{"formula": "gaseous InCl(NH2)⁺", "case": "singlet, cation of: amidochloroindium", "xc": "ωB97X-D3(BJ)", "In-Cl distance [Å]": 2.198, "In-N distance [Å]": 1.939, "Cl-In-N angle [degrees]": 173}
{"formula": "Mg–Hf pair (neutral atoms, isolated)", "case": "lowest state found, referenced to the free atoms", "xc": "scalar-relativistic CCSD(T)", "remark": "not checked against measurements", "interaction energy (0.6 Å apart) [eV]": 679.9, "interaction energy (0.7 Å apart) [eV]": 392.3, "interaction energy (0.8 Å apart) [eV]": 242.6}
{"formula": "a-TiO2 with a surface OH coverage of 4.1 per nm²", "case": "reaction O-H* + Hf(NMe2)4 → O-Hf(NMe2)3* + HNMe2 (Hf(NMe2)4 = tetrakis(dimethylamido)hafnium) at a full inhibitor layer of pyridine (bound by pyridine + H* → C5H6N*; 1.4 per nm²), less one molecule per cell,, lateral cell area 1.46 nm², under 10 Pa of gas", "xc": "transition-state theory on rev-vdW-DF2//r²SCAN+rVV10", "remark": "not checked against measurements; from a constrained structure, not a true saddle; one patch of a glass that a learned potential made; with estimated vibrations", "Arrhenius activation energy of the reaction from the adsorbed state (250 °C) [eV]": 0.02, "log10 of the rate constant of the reaction from the adsorbed state in s⁻¹ (250 °C)": 12.9, "log10 of the reverse rate constant in s⁻¹ (250 °C)": 3.7, "log10 of the reaction probability per collision (250 °C)": 0.0}
{"formula": "Si-terminated IrSi(011) slab (axes b < a < c) carrying adsorbed HF", "xc": "detailed balance with unit sticking on optB88-vdW//rev-vdW-DF2", "remark": "the same calculation in rev-vdW-DF2 missed its lab check on binding energies", "log10 of the desorption rate constant in s⁻¹ (200 °C)": 10.8, "log10 of the desorption rate constant in s⁻¹ (300 °C)": 11.2, "log10 of the desorption rate constant in s⁻¹ (400 °C)": 11.6}
{"formula": "decomposition of adsorbed CH3CO to adsorbed CH3 and adsorbed CO on Ru(0001) with 13.8 preadsorbed O atoms per nm²", "case": "A = 1.02 nm²", "xc": "harmonic transition-state theory on r²SCAN+rVV10//rev-vdW-DF2", "remark": "the same calculation in rev-vdW-DF2 missed its lab check on clean surfaces' barriers; the layer rearranges into a higher form than its reference, and a lower one may exist", "log10 of the forward rate constant in s⁻¹ (200 °C)": 0.3, "log10 of the forward rate constant in s⁻¹ (300 °C)": 2.4, "log10 of the forward rate constant in s⁻¹ (400 °C)": 3.9, "log10 of the backward rate constant in s⁻¹ (300 °C, per site at unit coverages)": 5.7}
{"formula": "NCH2CHN* → CH2CHN* + N* on Al/Ni-terminated NiAl(110)", "xc": "rev-vdW-DF2", "C-N distance in the transition state (breaking bond) [Å]": 2.24, "magnitude of the transition state's imaginary frequency (rigid slab) [cm-1]": 303, "net Bader charge on the adsorbate in the transition state [e]": -2.59, "zero-point correction to the forward barrier [eV]": -0.08}
{"formula": "AlN, layered hexagonal, buckling suppressed by constraint, cation-site dopants Ca (8.33%) and Si (8.33%)", "case": "unstressed, disorder represented by a single Al40Ca4Si4N48 quasirandom cell", "xc": "PBEsol", "remark": "not checked against measurements", "energy relative to the wurtzite phase [meV per formula unit]": 199.2}
{"formula": "baddeleyite-type HfO2", "case": "N on the O site, 3-fold Hf-coordinated O site, mean distance 2.08 Å, total magnetic moment 0 μB for q = +3 and 1 μB for q = +2, metastable configuration for q = +3", "xc": "DD-r²SCAN", "remark": "one charge is never the lowest (negative U); a lower electronic state was found; the host also self-traps holes; such barriers missed their lab check, and real ones can be far lower", "classical capture barrier from the configuration-coordinate curves (hole capture at charge +2) [eV]": 0.08, "Marcus capture barrier (hole capture at charge +2) [eV]": 0.09}
{"formula": "HfOsSi", "sg": "Ima2", "case": "relaxed using the r2SCAN functional, c the shortest axis and b the longest", "xc": "PBEsol + Boltzmann transport with a constant mean free path", "remark": "not checked against measurements", "transverse orbital magnetoresistance Δρ/ρ (averaged over three axes, with field times mean free path at 100 T nm) [%]": 1.8, "transverse orbital magnetoresistance Δρ/ρ (averaged over three axes, with field times mean free path at 1000 T nm) [%]": 42, "longitudinal orbital magnetoresistance Δρ/ρ (averaged over three axes, with field times mean free path at 100 T nm) [%]": 0.45, "longitudinal orbital magnetoresistance Δρ/ρ (averaged over three axes, with field times mean free path at 1000 T nm) [%]": 9.9}
{"formula": "BO adsorbed on the Co/Si-terminated CoSi(100) surface", "xc": "optB88-vdW//rev-vdW-DF2", "remark": "the same calculation in rev-vdW-DF2 missed its lab check", "formation energy (against BH3(g), H2O(g) and H2(g)) [eV]": -1.75}
{"formula": "amorphous In-Ga-Zn oxide (In:Ga:Zn = 1:3:2)", "case": "O atom (of those within 4 Å) whose 1s level changes most at an O vacancy (charge +2)", "xc": "LAK ΔSCF on r²SCAN geometries", "remark": "not checked against measurements; a learned potential made the glass; without the cell's charged background, about 0.2 eV higher per unit of positive charge; some sites include a lasting rearrangement of the glass", "core-level O 1s binding-energy shift (relative to its element's mean in the defect-free film, mean over 19 sites) [eV]": 0.33, "core-level O 1s binding-energy shift (relative to its element's mean in the defect-free film, lowest of 19 sites) [eV]": -0.68, "core-level O 1s binding-energy shift (relative to its element's mean in the defect-free film, highest of 19 sites) [eV]": 0.94, "core-level O 1s binding-energy shift (relative to its element's mean in the defect-free film, mean over the 5 sites where it's bonded to 2 Ga and 1 Zn) [eV]": -0.01, "core-level O 1s binding-energy shift (relative to its element's mean in the defect-free film, mean over the 3 sites where it's bonded to 3 Ga) [eV]": 0.46, "core-level O 1s binding-energy shift (relative to its element's mean in the defect-free film, mean over the 3 sites where it's bonded to 1 In and 2 Ga) [eV]": 0.52}
{"formula": "gas-phase reaction GaEtCl2 → GaEtCl + Cl", "xc": "PBE0-D3(BJ)", "Ga-Cl distance to the leaving ligand in the reactant [Å]": 2.134, "total Wiberg-Mayer bond order to the leaving ligand": 0.97, "relaxed force constant of the bond that breaks [N/m]": 234, "Bader charge on the leaving ligand in the reactant [e]": -0.59, "electronic dissociation energy to unrelaxed fragments [kJ/mol]": 433}
{"formula": "reaction Ti(CH3CH(CH3)O)(NH2)* → Ti(CH3CH(CH3)OH)(NH)* on N/Ti-terminated TiN(100)", "xc": "r²SCAN+rVV10//rev-vdW-DF2", "remark": "this method puts whole depositions too far uphill", "reaction energy (each species adsorbed separately) [eV]": 2.00}
{"formula": "the reaction cyclo[CCH(O)CHCCHCH]* → CHCCHCHCCHO* on W(110)", "xc": "RPBE//rev-vdW-DF2", "activation barrier from the adsorbed reactant [eV]": 0.28}
{"formula": "(0001) slab in vacuum with 2 cation layers cleaved from bulk wurtzite GaN (space group P6_3mc)", "case": "2×2 slab, F⁻ on the positive side and H⁺ on the negative side, each at a coverage of 3 per 35 Å²", "xc": "LDA on r²SCAN+rVV10 geometries", "remark": "not checked against measurements; sensitive to the arrangement of H", "vacuum level at the polarization's positive face minus that at its negative face [eV]": 3.06}
{"formula": "Mo-on-Mo(110) thermal ALD (MoH(C5H5)(CO)3 → NH3)", "case": "doses: 10 Pa for 2 s then 100 Pa for 10 s, with 5 s purges", "xc": "a mean-field microkinetic model on rev-vdW-DF2 (worse than guessing on published processes)", "remark": "this model missed its lab check; the model has no sink for the precursor's carbon, so any that stays limits growth; no growth of Mo, with solid C favoured; that may be false, as this functional puts deposition too far uphill", "net Mo growth per cycle (100 °C) [atoms/nm²]": 0.00, "net Mo growth per cycle (300 °C) [atoms/nm²]": 0.00}
{"formula": "T-phase (P42/nmc) ZrO2 (110) film with 6 layers of metal ions and vacuum on both sides", "case": "indexed with a = 3.6 Å, b = 3.6 Å, c = 5.2 Å, 1 × (O → NH) per 26 Å² on each surface", "xc": "r²SCAN+rVV10", "remark": "not checked against measurements", "energy of the crystal that it was cut from relative to the bulk monoclinic (P21/c) phase [meV per cation]": 60.9}
{"formula": "α-PbO2 phase of TiO2 with 1 calcium in place of titanium and 1 oxygen vacancy per 16 formula units", "case": "most favorable arrangement found, P1 symmetry, no external stress", "xc": "HSE06 on r²SCAN+rVV10 geometries", "remark": "not checked against measurements; the α-PbO2-type cell is partly reconstructed; the α-PbO2-type cell's phonons weren't tested", "theoretical band gap [eV]": 4.3}
{"formula": "perovskite SrTiO3 with 1 Zr for Ti in 4 formula units", "case": "(001) film at +2% biaxial strain, space group P1", "xc": "PBEsol", "remark": "not checked against measurements; for one orientation of the dopants", "strain energy relative to the stress-free cell [meV per formula unit]": 43.3, "mean in-plane stress (positive if tensile) [GPa]": 4.3}
{"formula": "monoclinic P21/c phase of Hf0.5Zr0.5O2 with 1.56% uncompensated vacancies on the O sublattice", "case": "unstressed, disorder represented by a single Hf16Zr16O63 quasirandom cell", "xc": "r2SCAN", "remark": "not checked against measurements", "mean static permittivity (at fixed strain)": 18.8, "mean optical permittivity": 4.87, "lowest principal static permittivity (at fixed strain)": 15.4, "middle principal static permittivity (at fixed strain)": 19.5, "highest principal static permittivity (at fixed strain)": 21.5}
{"formula": "wurtzite AlN with B on 8.33% of the cation sites", "case": "(0001) film at -1% biaxial strain, one quasi-random Al44B4N48 cell", "xc": "r²SCAN+rVV10", "mean Bader charge of Al [e]": 2.50, "mean Bader charge of B [e]": 2.20, "mean Bader charge of N [e]": -2.48}
{"formula": "HCO* → CH* + O* on Ir(211)", "xc": "harmonic transition-state theory on rev-vdW-DF2", "remark": "this method missed its lab check on barriers", "log10 of the forward rate constant in s⁻¹ (200 °C)": 1.8, "log10 of the forward rate constant in s⁻¹ (300 °C)": 3.6, "log10 of the forward rate constant in s⁻¹ (400 °C)": 4.9, "log10 of the backward rate constant in s⁻¹ (300 °C, per site at unit coverages)": 0.2}
{"formula": "bare CoSi2(111) slab whose topmost trilayer is Si–Co–Si", "case": "surface Co atom (bonded to 7 Si, and to Hf of the adsorbate; 0.5 Å below the adsorbate-free surface's top heavy atom) beside intact adsorbed HfCl4, adsorbed at an areal density of 0.91/nm²", "xc": "RPBE ΔSCF on r²SCAN+rVV10 geometries", "remark": "its lab check passed, but had no case like this; at best metastable, as a reacted form is lower", "core-level Co 2p3/2 binding-energy shift (relative to the substrate's own line) [eV]": 0.15}
{"formula": "a-InGaZnO (In:Ga:Zn = 1:2:1)", "case": "Zn atom (bonded to 4 O; 3.03 Å from the defect) at an O vacancy holding one H (charge +1; as H on metal; the missing O was bonded to 3 In and 1 Ga; nearest metals In at 1.9 Å, In at 2.5 Å, In at 2.6 Å, Ga at 2.7 Å and Zn at 3.0 Å)", "xc": "LAK on r²SCAN geometries", "remark": "such values missed their lab check; a learned potential made the glass; includes a lasting rearrangement of the glass", "quadrupole coupling C_Q of ⁶⁷Zn [MHz]": 15.3}